Relaxed structures from a DFT study of these cases:
- the reaction Ti(tfac)* + Htfac(g) → Ti(tfac)2* + H* (on O) (tfac = trifluoroacetylacetonate) at a top Ti atom (originally bonded to 5 O) on bare anatase TiO2(101)
- a top Ti atom (originally bonded to 5 O) carrying 1 tfac (the surface has 1 H on its O atoms; tfac = trifluoroacetylacetonate) on bare anatase TiO2(101)
- a top Ti atom (originally bonded to 5 O) carrying 2 tfac (the surface has 2 H on its O atoms; tfac = trifluoroacetylacetonate) on bare anatase TiO2(101)

They can include metastable forms and reference structures, such as a clean host or a free molecule. Learned potentials proposed many of the starting structures, and made any amorphous part.

A slab (C10F6H10O132Ti64), relaxed in r2SCAN+rVV10 with the first 48 atoms held:
222
Lattice="12.7285 0 0 -3.7716 12.1569 0 0 0 32.5" pbc="T T F"
O 11.499 0.903 6
O 6.255 2.423 6
O 1.01 3.942 6
O 8.494 5.462 6
O 3.249 6.982 6
O -1.995 8.501 6
O 5.488 10.021 6
O 0.244 11.54 6
O 8.688 0.63 6.66
O 3.443 2.15 6.66
O 10.927 3.67 6.66
O 5.682 5.189 6.66
O 0.438 6.709 6.66
O 7.922 8.229 6.66
O 2.677 9.748 6.66
O -2.568 11.268 6.66
Ti 2.732 0.33 6.878
Ti 10.216 1.849 6.878
Ti 4.971 3.369 6.878
Ti -0.273 4.889 6.878
Ti 7.211 6.408 6.878
Ti 1.966 7.928 6.878
Ti 9.45 9.448 6.878
Ti 4.205 10.967 6.878
Ti 12.449 0.203 7.408
O 1.151 1.494 7.402
Ti 7.205 1.722 7.408
O 8.635 3.014 7.402
Ti 1.96 3.242 7.408
O 3.39 4.533 7.402
Ti 9.444 4.762 7.408
O -1.854 6.053 7.402
Ti 4.199 6.281 7.408
O 5.63 7.573 7.402
Ti -1.045 7.801 7.408
O 0.385 9.092 7.402
Ti 6.439 9.32 7.408
O 7.869 10.612 7.402
Ti 1.194 10.84 7.408
O 2.624 12.132 7.402
O 10.98 1.286 8.378
O 5.735 2.806 8.378
O 0.491 4.326 8.378
O 7.974 5.845 8.378
O 2.73 7.365 8.378
O -2.515 8.884 8.378
O 4.969 10.404 8.378
O -0.276 11.924 8.378
O 9.79 4.511 9.446
O 6.78 9.074 9.449
O -3.707 12.109 9.446
O 7.547 1.468 9.452
O 2.303 2.985 9.46
O 4.535 6.028 9.451
O -0.695 7.549 9.456
O 1.544 10.584 9.464
Ti 11.384 0.994 10.319
Ti 6.134 2.504 10.322
Ti 0.908 4.02 10.32
Ti 8.379 5.547 10.318
Ti 3.13 7.065 10.32
Ti -2.094 8.576 10.314
Ti 5.375 10.113 10.32
Ti 0.126 11.625 10.302
O 4.697 1.217 10.387
O -0.546 2.749 10.377
O 6.933 4.264 10.379
O 1.697 5.783 10.384
O 9.178 7.305 10.381
O 3.928 8.829 10.377
O -1.307 10.342 10.382
O 6.167 11.867 10.38
O 2.376 0.589 10.93
O 9.857 2.116 10.935
O 4.609 3.629 10.93
O -0.629 5.155 10.937
O 6.85 6.673 10.916
O 1.612 8.193 10.946
O 9.091 9.713 10.924
O 3.846 11.23 10.949
Ti 8.429 0.827 10.996
Ti 3.185 2.334 11.024
Ti 10.673 3.866 10.988
Ti 5.428 5.377 10.986
Ti 0.188 6.889 11.026
Ti 7.669 8.42 10.983
Ti 2.436 9.926 11.011
Ti -2.831 11.454 10.987
O 12.238 0.365 11.837
O 6.982 1.873 11.845
O 9.229 4.914 11.836
O -1.253 7.957 11.844
O 6.212 9.474 11.844
O 1.752 3.402 11.853
O 3.987 6.459 11.851
O 0.984 10.99 11.852
O 5.746 5.136 12.933
O 7.982 8.175 12.938
O 8.754 0.573 12.961
O 3.518 2.087 12.985
O 11.009 3.623 12.952
O 0.537 6.664 12.98
O 2.763 9.681 13.024
O -2.497 11.219 12.95
Ti 1.285 10.764 13.74
Ti 12.573 0.133 13.805
Ti 7.306 1.622 13.813
Ti 2.098 3.144 13.816
Ti 9.567 4.668 13.802
Ti 4.297 6.194 13.798
Ti -0.902 7.696 13.797
Ti 6.56 9.253 13.797
O 5.884 0.331 13.883
O 0.653 1.872 13.866
O 8.136 3.367 13.853
O 2.887 4.912 13.88
O 10.377 6.418 13.851
O 5.114 7.958 13.916
O -0.113 9.461 13.879
O 7.357 10.993 13.852
O 11.055 1.242 14.409
O 5.807 2.739 14.427
O 0.57 4.27 14.434
Ti 6.623 4.495 14.441
O 8.05 5.788 14.382
Ti 8.863 7.543 14.449
O -2.446 8.829 14.385
O -0.207 11.862 14.438
Ti -0.87 3.002 14.488
O 2.824 7.308 14.524
O 5.052 10.348 14.477
Ti -1.658 10.578 14.478
Ti 5.849 12.118 14.486
Ti 4.369 1.453 14.572
Ti 1.373 6.008 14.589
Ti 3.643 9.05 14.581
O 10.431 4.028 15.341
O 5.205 5.53 15.308
O -0.085 7.057 15.347
O 7.453 8.606 15.319
O -3.06 11.646 15.336
O 8.168 0.966 15.356
O 2.951 2.511 15.366
O 2.147 10.142 15.382
O -0.492 2.704 16.433
O 7.015 4.238 16.374
O 9.228 7.26 16.393
O -1.313 10.268 16.418
O 6.253 11.879 16.415
O 4.761 1.175 16.5
O 1.7 5.717 16.491
O 3.94 8.91 16.641
Ti 2.392 9.9 17.187
Ti 5.467 5.276 17.292
O 6.305 7.106 17.347
Ti 7.777 8.417 17.322
O 1.006 8.576 17.321
Ti 8.499 0.76 17.379
O 1.854 0.988 17.382
Ti 3.308 2.256 17.411
O 9.33 2.506 17.375
Ti 10.752 3.78 17.395
O 4.084 3.997 17.383
O -1.197 5.537 17.368
Ti 0.254 6.79 17.365
O 8.582 10.128 17.359
Ti -2.715 11.419 17.394
O 3.322 11.561 17.508
O 4.021 6.418 17.849
Ti 0.274 2.158 17.94
Ti 7.738 3.687 17.895
Ti 9.964 6.703 17.911
Ti -0.549 9.703 17.913
Ti 6.999 11.301 17.913
O 6.283 9.508 18.034
Ti 5.518 0.596 18.101
O 7.04 1.87 18.08
Ti 2.503 5.162 18.125
Ti 4.893 8.099 18.102
O 0.966 10.948 18.062
O 12.309 0.336 18.173
O 1.791 3.352 18.175
O 9.27 4.885 18.167
O -1.248 7.904 18.178
O 6.445 4.637 18.741
O 9.481 0.09 18.788
O 11.704 3.098 18.807
O 1.133 6.18 18.827
O 8.676 7.687 18.758
O -1.79 10.704 18.805
O 4.201 1.596 18.866
O 3.009 8.613 19.04
O 5.415 7.908 19.938
O 3.263 5.196 19.97
O 6.162 0.137 20.109
C 2.47 8.339 20.161
H 1.361 10.195 20.205
H 0.409 8.677 20.314
H 3.204 11.75 20.32
H 7.38 6.485 20.587
C 1.332 9.193 20.621
O 4.275 10.534 20.622
H 6.129 0.876 20.723
C 6.253 8.269 20.845
C 3.233 5.991 20.955
C 2.841 7.31 21.072
C 5.377 10.589 21.18
C 6.333 9.561 21.349
C 7.122 7.181 21.383
F 10.736 0.206 21.491
F 8.633 0.724 21.634
H 1.292 9.243 21.708
H 8.018 7.577 21.857
C 5.761 11.919 21.879
H 7.156 9.772 22.02
F 4.77 4.625 22.107
H 6.547 6.631 22.134
H 2.649 7.595 22.099
C 3.593 5.253 22.256
F 2.669 4.327 22.545
F 5.808 11.747 23.216
F 3.706 6.063 23.322

A slab (C10F6H10O132Ti64), relaxed in r2SCAN+rVV10 with the first 48 atoms held:
222
Lattice="12.7285 0 0 -3.7716 12.1569 0 0 0 32.5" pbc="T T F"
O 11.499 0.903 6
O 6.255 2.423 6
O 1.01 3.942 6
O 8.494 5.462 6
O 3.249 6.982 6
O -1.995 8.501 6
O 5.488 10.021 6
O 0.244 11.54 6
O 8.688 0.63 6.66
O 3.443 2.15 6.66
O 10.927 3.67 6.66
O 5.682 5.189 6.66
O 0.438 6.709 6.66
O 7.922 8.229 6.66
O 2.677 9.748 6.66
O -2.568 11.268 6.66
Ti 2.732 0.33 6.878
Ti 10.216 1.849 6.878
Ti 4.971 3.369 6.878
Ti -0.273 4.889 6.878
Ti 7.211 6.408 6.878
Ti 1.966 7.928 6.878
Ti 9.45 9.448 6.878
Ti 4.205 10.967 6.878
Ti 12.449 0.203 7.408
O 1.151 1.494 7.402
Ti 7.205 1.722 7.408
O 8.635 3.014 7.402
Ti 1.96 3.242 7.408
O 3.39 4.533 7.402
Ti 9.444 4.762 7.408
O -1.854 6.053 7.402
Ti 4.199 6.281 7.408
O 5.63 7.573 7.402
Ti -1.045 7.801 7.408
O 0.385 9.092 7.402
Ti 6.439 9.32 7.408
O 7.869 10.612 7.402
Ti 1.194 10.84 7.408
O 2.624 12.132 7.402
O 10.98 1.286 8.378
O 5.735 2.806 8.378
O 0.491 4.326 8.378
O 7.974 5.845 8.378
O 2.73 7.365 8.378
O -2.515 8.884 8.378
O 4.969 10.404 8.378
O -0.276 11.924 8.378
O 7.549 1.477 9.449
O 9.787 4.51 9.448
O -0.709 7.544 9.449
O 1.528 10.595 9.424
O 2.309 2.983 9.464
O 4.545 6.023 9.458
O 6.789 9.069 9.458
O -3.699 12.105 9.467
Ti 11.409 0.975 10.318
Ti 6.146 2.51 10.321
Ti 0.908 4.01 10.32
Ti 8.382 5.546 10.321
Ti 3.134 7.048 10.324
Ti -2.112 8.582 10.321
Ti 5.391 10.112 10.323
Ti 0.093 11.652 10.299
O 4.699 1.225 10.387
O -0.541 2.74 10.383
O 6.932 4.27 10.385
O 1.695 5.775 10.381
O 9.171 7.308 10.386
O 3.935 8.821 10.354
O -1.312 10.344 10.387
O 6.18 11.863 10.381
O 2.38 0.59 10.949
O 9.859 2.112 10.93
O 4.614 3.633 10.948
O -0.629 5.15 10.932
O 6.85 6.674 10.95
O 1.603 8.191 10.895
O 9.092 9.71 10.949
Ti 2.438 9.925 10.9
O 3.845 11.234 10.899
Ti 8.44 0.825 10.99
Ti 3.198 2.349 11.038
Ti 10.671 3.855 10.988
Ti 5.423 5.386 11.011
Ti 0.179 6.891 10.987
Ti 7.657 8.419 11.011
Ti -2.826 11.442 11.053
O 6.997 1.878 11.843
O 9.234 4.916 11.839
O -1.251 7.958 11.843
O 0.989 10.99 11.826
O 12.237 0.355 11.858
O 1.754 3.397 11.856
O 3.98 6.443 11.855
O 6.218 9.481 11.854
O 2.78 9.665 12.874
O 8.75 0.541 12.955
O 3.528 2.086 12.995
O 11.003 3.61 12.95
O 5.751 5.128 12.977
O 0.544 6.678 12.952
O 8 8.185 12.978
O -2.482 11.209 12.998
Ti 1.238 10.809 13.698
Ti 12.605 0.097 13.818
Ti 7.331 1.625 13.806
Ti 2.099 3.127 13.82
Ti 9.578 4.665 13.805
Ti 4.326 6.171 13.843
Ti -0.915 7.713 13.804
O 5.133 7.936 13.839
Ti 6.579 9.231 13.841
O 5.895 0.336 13.881
O 0.658 1.856 13.876
O 8.136 3.379 13.865
O 2.897 4.903 13.879
O 10.375 6.425 13.859
O -0.101 9.462 13.895
O 7.37 10.972 13.883
Ti 3.618 9.056 14.31
O 11.053 1.228 14.413
O 5.821 2.746 14.442
O 0.568 4.269 14.407
O 8.057 5.785 14.41
O -2.431 8.822 14.439
Ti -0.871 2.98 14.486
Ti 6.631 4.501 14.502
Ti 1.364 6.009 14.489
O 2.841 7.317 14.513
Ti 8.861 7.528 14.503
O 5.046 10.312 14.498
O -0.177 11.853 14.469
Ti 5.86 12.108 14.494
Ti 4.395 1.481 14.605
Ti -1.636 10.552 14.64
O 8.207 0.997 15.337
O 10.449 4.032 15.336
O -0.058 7.049 15.334
O 2.254 10.083 15.258
O 2.941 2.5 15.372
O 5.214 5.564 15.37
O 7.411 8.558 15.372
O -3.057 11.642 15.375
O -0.479 2.696 16.425
O 7.021 4.244 16.435
O 1.745 5.719 16.416
O 9.218 7.241 16.427
O 6.233 11.822 16.419
O 4.793 1.236 16.507
O -1.298 10.258 16.51
Ti 2.353 9.981 17.081
O 3.843 8.94 17.233
O 1.056 8.587 17.319
Ti 8.528 0.764 17.377
O 1.863 0.966 17.408
Ti 3.309 2.23 17.426
O 9.332 2.53 17.35
Ti 10.781 3.794 17.398
O 4.09 3.995 17.366
Ti 5.488 5.297 17.41
O -1.169 5.543 17.359
Ti 0.273 6.848 17.377
Ti 7.717 8.39 17.41
O 8.567 10.096 17.363
Ti -2.703 11.363 17.418
O 3.313 11.652 17.386
O 6.202 7.125 17.497
Ti 0.277 2.123 17.931
Ti 7.776 3.685 17.943
Ti 2.488 5.136 17.919
Ti 9.988 6.707 17.931
O 0.944 11.031 17.911
Ti 7.003 11.272 17.93
Ti 5.567 0.643 18.128
O 12.299 0.321 18.164
O 7.08 1.872 18.193
O 1.801 3.343 18.178
O 9.301 4.884 18.201
O 4.031 6.289 18.24
O -1.21 7.891 18.179
O 6.325 9.488 18.211
Ti -0.47 9.727 18.182
Ti 4.844 8.089 18.513
O 9.505 0.123 18.779
O 11.721 3.089 18.801
O 6.465 4.622 18.811
O 1.207 6.116 18.785
O 8.685 7.661 18.797
O 4.201 1.596 18.878
O -1.842 10.707 18.875
O 3.079 8.219 19.735
O 0.452 9.47 19.947
O 2.267 11.948 20.042
O 5.713 7.863 20.221
H 1.609 11.256 20.222
H 3.148 11.501 20.163
O 4.45 10.422 20.351
H 4.219 6.062 20.661
C 2.652 7.566 20.713
H 8.043 6.962 20.965
C 0.449 8.727 20.991
F -1.89 8.398 21.096
C 6.493 8.389 21.097
C 5.416 10.624 21.1
C 3.386 6.381 21.277
F 8.353 0.694 21.392
H 2.68 5.561 21.425
C 1.436 7.882 21.408
C 6.444 9.725 21.464
F 10.496 0.41 21.578
C 7.45 7.443 21.743
C -0.839 8.837 21.814
C 5.525 12.004 21.799
F -1.075 10.116 22.134
H 7.175 10.072 22.181
H 3.764 6.648 22.269
H 6.882 6.66 22.251
H 1.243 7.312 22.305
H 8.102 7.941 22.456
F -0.807 8.13 22.953
F 5.393 11.859 23.136

A slab (C10F6H10O132Ti64), relaxed in r2SCAN+rVV10 with the first 48 atoms held:
222
Lattice="12.7285 0 0 -3.7716 12.1569 0 0 0 32.5" pbc="T T F"
O 11.499 0.903 6
O 6.255 2.423 6
O 1.01 3.942 6
O 8.494 5.462 6
O 3.249 6.982 6
O -1.995 8.501 6
O 5.488 10.021 6
O 0.244 11.54 6
O 8.688 0.63 6.66
O 3.443 2.15 6.66
O 10.927 3.67 6.66
O 5.682 5.189 6.66
O 0.438 6.709 6.66
O 7.922 8.229 6.66
O 2.677 9.748 6.66
O -2.568 11.268 6.66
Ti 2.732 0.33 6.878
Ti 10.216 1.849 6.878
Ti 4.971 3.369 6.878
Ti -0.273 4.889 6.878
Ti 7.211 6.408 6.878
Ti 1.966 7.928 6.878
Ti 9.45 9.448 6.878
Ti 4.205 10.967 6.878
Ti 12.449 0.203 7.408
O 1.151 1.494 7.402
Ti 7.205 1.722 7.408
O 8.635 3.014 7.402
Ti 1.96 3.242 7.408
O 3.39 4.533 7.402
Ti 9.444 4.762 7.408
O -1.854 6.053 7.402
Ti 4.199 6.281 7.408
O 5.63 7.573 7.402
Ti -1.045 7.801 7.408
O 0.385 9.092 7.402
Ti 6.439 9.32 7.408
O 7.869 10.612 7.402
Ti 1.194 10.84 7.408
O 2.624 12.132 7.402
O 10.98 1.286 8.378
O 5.735 2.806 8.378
O 0.491 4.326 8.378
O 7.974 5.845 8.378
O 2.73 7.365 8.378
O -2.515 8.884 8.378
O 4.969 10.404 8.378
O -0.276 11.924 8.378
O 7.55 1.479 9.45
O 9.787 4.51 9.449
O -0.71 7.543 9.449
O 1.526 10.597 9.42
O 2.309 2.983 9.464
O 4.546 6.022 9.459
O 6.79 9.067 9.459
O -3.699 12.104 9.468
Ti 11.411 0.974 10.318
Ti 6.147 2.51 10.322
Ti 0.906 4.012 10.322
Ti 8.382 5.545 10.322
Ti 3.136 7.047 10.323
Ti -2.111 8.581 10.321
Ti 5.395 10.111 10.323
Ti 0.091 11.653 10.3
O 4.698 1.226 10.386
O -0.54 2.74 10.384
O 6.932 4.27 10.386
O 1.696 5.775 10.381
O 9.171 7.307 10.387
O 3.937 8.821 10.352
O -1.312 10.343 10.388
O 6.182 11.862 10.381
O 9.859 2.111 10.932
O 4.615 3.633 10.95
O -0.628 5.15 10.933
O 1.603 8.192 10.89
O 9.092 9.709 10.95
Ti 2.438 9.926 10.888
O 3.846 11.235 10.892
O 2.38 0.59 10.951
Ti 8.44 0.824 10.99
Ti 3.197 2.352 11.033
Ti 10.67 3.854 10.988
Ti 5.423 5.386 11.014
O 6.851 6.673 10.954
Ti 0.181 6.891 10.987
Ti 7.657 8.418 11.014
Ti -2.826 11.44 11.056
O 6.997 1.876 11.845
O 9.235 4.914 11.839
O -1.25 7.958 11.844
O 0.988 10.991 11.826
O 12.238 0.354 11.861
O 1.755 3.398 11.857
O 3.98 6.442 11.855
O 6.222 9.484 11.855
O 2.78 9.67 12.854
O 8.751 0.535 12.956
O 3.528 2.085 12.996
O 11.006 3.609 12.952
O 5.749 5.124 12.981
O 0.549 6.679 12.952
O 8.005 8.186 12.98
O -2.48 11.206 13.001
Ti 1.241 10.805 13.698
Ti 12.609 0.094 13.82
Ti 7.334 1.623 13.806
Ti 2.096 3.13 13.823
Ti 9.578 4.663 13.805
Ti 4.332 6.169 13.847
Ti -0.914 7.71 13.804
O 5.141 7.933 13.826
Ti 6.588 9.228 13.846
O 5.898 0.332 13.886
O 0.658 1.857 13.876
O 8.136 3.378 13.866
O 2.899 4.903 13.881
O 10.377 6.422 13.86
O -0.096 9.46 13.9
O 7.374 10.97 13.888
Ti 3.624 9.055 14.277
O 11.054 1.226 14.417
O 5.822 2.743 14.446
O 0.57 4.27 14.413
O 8.057 5.784 14.406
O -2.427 8.82 14.444
Ti -0.872 2.977 14.487
Ti 6.632 4.499 14.51
Ti 1.369 6.011 14.49
O 2.847 7.321 14.51
Ti 8.864 7.525 14.508
O 5.049 10.306 14.501
O -0.172 11.849 14.472
Ti 5.863 12.105 14.497
Ti 4.392 1.482 14.592
Ti -1.632 10.549 14.648
O 8.215 0.999 15.337
O 10.445 4.025 15.338
O -0.06 7.042 15.332
O 2.273 10.061 15.251
O 2.942 2.5 15.373
O 5.215 5.572 15.376
O 7.413 8.553 15.375
O -3.05 11.646 15.378
O -0.477 2.69 16.426
O 7.024 4.256 16.434
O 1.758 5.734 16.416
O 9.218 7.228 16.427
O 6.232 11.81 16.426
O 4.789 1.236 16.503
O -1.296 10.256 16.518
Ti 2.33 9.982 17.083
O 1.045 8.586 17.313
Ti 8.526 0.755 17.378
O 1.865 0.965 17.419
Ti 3.305 2.247 17.431
O 9.335 2.517 17.361
Ti 10.779 3.782 17.402
O 4.091 4.009 17.37
Ti 5.487 5.343 17.426
O -1.169 5.534 17.355
Ti 0.268 6.836 17.374
Ti 7.71 8.371 17.423
O 3.815 8.987 17.396
O 8.571 10.094 17.355
Ti -2.707 11.352 17.421
O 3.294 11.666 17.357
O 6.174 7.165 17.498
Ti 0.285 2.121 17.928
Ti 7.767 3.687 17.94
Ti 2.502 5.151 17.922
Ti 9.988 6.694 17.931
O 0.942 11.023 17.937
Ti 7.007 11.268 17.94
Ti 5.561 0.653 18.099
O 12.294 0.317 18.174
O 7.077 1.873 18.194
O 1.803 3.347 18.176
O 9.304 4.872 18.205
O -1.214 7.882 18.181
Ti -0.476 9.714 18.199
O 4.026 6.304 18.266
O 6.38 9.471 18.279
Ti 4.837 8.143 18.649
O 9.473 0.079 18.787
O 11.726 3.084 18.804
O 6.471 4.635 18.811
O 1.192 6.104 18.782
O 8.686 7.638 18.806
O 4.208 1.6 18.878
O -1.846 10.697 18.884
O 3.026 8.1 19.847
O 0.444 9.417 19.966
H 3.21 11.44 19.998
O 2.348 11.894 20.019
O 4.646 9.885 20.138
O 5.842 7.429 20.188
H 1.705 11.192 20.215
H 4.119 5.941 20.749
C 2.553 7.431 20.787
F -1.971 8.4 21.046
C 0.381 8.658 21
H 8.328 6.854 21.107
C 6.501 7.863 21.188
C 5.312 9.994 21.2
C 3.249 6.216 21.334
F 8.567 0.163 21.418
H 2.538 5.387 21.379
C 1.316 7.767 21.438
C 6.289 9.14 21.712
C 7.481 6.921 21.794
C -0.925 8.81 21.789
H 7.041 5.925 21.858
F -1.132 10.095 22.102
C 4.898 11.177 22.098
H 1.069 7.191 22.319
H 3.554 6.417 22.366
H 6.814 9.429 22.607
F 3.684 10.903 22.623
H 7.832 7.255 22.768
F -0.945 8.103 22.93
F 5.741 11.384 23.117

A slab (C10F6H10O132Ti64), relaxed in r2SCAN+rVV10 with the first 48 atoms held:
222
Lattice="12.7285 0 0 -3.7716 12.1569 0 0 0 32.5" pbc="T T F"
O 11.499 0.903 6
O 6.255 2.423 6
O 1.01 3.942 6
O 8.494 5.462 6
O 3.249 6.982 6
O -1.995 8.501 6
O 5.488 10.021 6
O 0.244 11.54 6
O 8.688 0.63 6.66
O 3.443 2.15 6.66
O 10.927 3.67 6.66
O 5.682 5.189 6.66
O 0.438 6.709 6.66
O 7.922 8.229 6.66
O 2.677 9.748 6.66
O -2.568 11.268 6.66
Ti 2.732 0.33 6.878
Ti 10.216 1.849 6.878
Ti 4.971 3.369 6.878
Ti -0.273 4.889 6.878
Ti 7.211 6.408 6.878
Ti 1.966 7.928 6.878
Ti 9.45 9.448 6.878
Ti 4.205 10.967 6.878
Ti 12.449 0.203 7.408
O 1.151 1.494 7.402
Ti 7.205 1.722 7.408
O 8.635 3.014 7.402
Ti 1.96 3.242 7.408
O 3.39 4.533 7.402
Ti 9.444 4.762 7.408
O -1.854 6.053 7.402
Ti 4.199 6.281 7.408
O 5.63 7.573 7.402
Ti -1.045 7.801 7.408
O 0.385 9.092 7.402
Ti 6.439 9.32 7.408
O 7.869 10.612 7.402
Ti 1.194 10.84 7.408
O 2.624 12.132 7.402
O 10.98 1.286 8.378
O 5.735 2.806 8.378
O 0.491 4.326 8.378
O 7.974 5.845 8.378
O 2.73 7.365 8.378
O -2.515 8.884 8.378
O 4.969 10.404 8.378
O -0.276 11.924 8.378
O 9.787 4.51 9.447
O -0.708 7.545 9.448
O 1.531 10.594 9.427
O 7.549 1.476 9.451
O 2.308 2.982 9.463
O 4.544 6.024 9.457
O 6.788 9.069 9.457
O -3.699 12.105 9.467
Ti 11.41 0.974 10.317
Ti 6.145 2.509 10.322
Ti 0.906 4.011 10.32
Ti 8.381 5.545 10.321
Ti 3.133 7.051 10.323
Ti -2.111 8.583 10.321
Ti 5.39 10.113 10.323
Ti 0.095 11.65 10.299
O 4.699 1.224 10.388
O -0.541 2.74 10.382
O 6.932 4.27 10.384
O 1.695 5.776 10.38
O 9.172 7.307 10.386
O 3.934 8.823 10.355
O -1.311 10.344 10.388
O 6.179 11.863 10.382
O 9.858 2.112 10.93
O 4.613 3.633 10.945
O -0.629 5.15 10.932
O 6.851 6.673 10.948
O 1.605 8.192 10.899
O 9.093 9.71 10.946
Ti 2.438 9.926 10.909
O 3.846 11.234 10.907
O 2.381 0.589 10.95
Ti 8.439 0.826 10.992
Ti 3.196 2.349 11.033
Ti 10.67 3.854 10.987
Ti 5.422 5.386 11.006
Ti 0.179 6.89 10.986
Ti 7.658 8.418 11.008
Ti -2.825 11.442 11.056
O 6.996 1.879 11.845
O 9.234 4.914 11.837
O -1.251 7.96 11.843
O 0.989 10.987 11.828
O 12.237 0.356 11.859
O 1.753 3.397 11.854
O 3.981 6.447 11.854
O 6.217 9.481 11.854
O 11.004 3.609 12.949
O 0.544 6.678 12.949
O 2.78 9.665 12.891
O 8.751 0.546 12.959
O 3.529 2.088 12.993
O 5.746 5.127 12.97
O 8 8.189 12.972
O -2.484 11.206 12.999
Ti 1.238 10.808 13.701
Ti 12.609 0.095 13.818
Ti 7.329 1.623 13.809
Ti 2.097 3.128 13.821
Ti 9.579 4.663 13.802
Ti 4.323 6.176 13.839
Ti -0.916 7.714 13.803
O 5.129 7.941 13.847
Ti 6.576 9.235 13.836
O 5.891 0.338 13.876
O 0.659 1.855 13.875
O 8.138 3.375 13.867
O 2.897 4.904 13.875
O 10.376 6.424 13.856
O -0.098 9.46 13.901
O 7.369 10.974 13.882
Ti 3.616 9.059 14.338
O 11.054 1.23 14.415
O 5.82 2.745 14.448
O 0.568 4.268 14.403
O 8.055 5.786 14.39
O -2.429 8.821 14.443
Ti -0.872 2.978 14.484
Ti 6.63 4.502 14.49
Ti 1.364 6.008 14.484
O 2.837 7.318 14.514
Ti 8.861 7.527 14.493
O 5.049 10.316 14.502
O -0.181 11.854 14.461
Ti 5.862 12.109 14.496
Ti 4.39 1.481 14.596
Ti -1.632 10.55 14.651
O 8.196 0.984 15.344
O 10.45 4.03 15.335
O -0.059 7.043 15.33
O 2.248 10.104 15.272
O 2.941 2.501 15.371
O 5.213 5.563 15.363
O 7.414 8.562 15.365
O -3.056 11.643 15.379
O -0.47 2.696 16.424
O 7.033 4.264 16.419
O 1.743 5.713 16.413
O 9.204 7.228 16.416
O 6.24 11.833 16.421
O 4.781 1.214 16.503
O -1.286 10.269 16.515
Ti 2.357 9.958 17.091
O 3.855 8.908 17.153
O 1.055 8.583 17.303
Ti 8.525 0.766 17.379
O 1.875 0.964 17.42
Ti 3.32 2.232 17.43
O 9.347 2.523 17.351
Ti 10.791 3.789 17.398
O 4.095 3.993 17.353
Ti 5.493 5.286 17.398
O -1.164 5.536 17.355
Ti 0.271 6.843 17.367
Ti 7.728 8.396 17.391
O 8.573 10.097 17.367
Ti -2.693 11.364 17.419
O 3.322 11.627 17.433
O 6.215 7.116 17.49
Ti 0.286 2.122 17.929
Ti 7.783 3.68 17.919
Ti 2.488 5.138 17.917
Ti 9.984 6.7 17.919
Ti 7.005 11.278 17.931
O 0.968 11.014 17.961
Ti 5.558 0.611 18.112
O 7.078 1.884 18.131
O -1.224 7.885 18.142
O 12.305 0.323 18.164
O 1.811 3.343 18.182
O 9.309 4.878 18.2
O 4.039 6.283 18.228
O 6.31 9.494 18.172
Ti -0.469 9.715 18.209
Ti 4.853 8.086 18.457
O 9.506 0.122 18.786
O 11.732 3.087 18.803
O 6.468 4.605 18.8
O 1.212 6.122 18.782
O 8.689 7.665 18.784
O 4.23 1.617 18.881
O -1.844 10.702 18.881
O 3.095 8.249 19.682
O 0.368 9.322 19.915
O 6.122 0 20.067
O 5.689 7.96 20.201
H 3.167 11.602 20.24
O 4.381 10.534 20.488
H 4.251 6.092 20.612
H 6.084 0.678 20.748
C 2.717 7.632 20.705
H 7.946 6.95 20.909
C 6.498 8.491 21.046
C 0.483 8.716 21.023
C 5.417 10.733 21.135
C 3.483 6.469 21.278
F -1.825 8.309 21.282
C 1.539 7.96 21.449
C 6.468 9.83 21.411
F 8.423 0.829 21.466
H 2.782 5.676 21.544
F 10.562 0.493 21.581
C 7.464 7.546 21.683
C 5.594 12.107 21.835
C -0.76 8.844 21.91
F -1.037 10.132 22.147
H 7.248 10.174 22.078
H 3.96 6.795 22.207
H 6.902 6.862 22.326
H 8.211 8.064 22.28
H 1.424 7.456 22.398
F -0.639 8.227 23.095
F 5.494 11.959 23.174
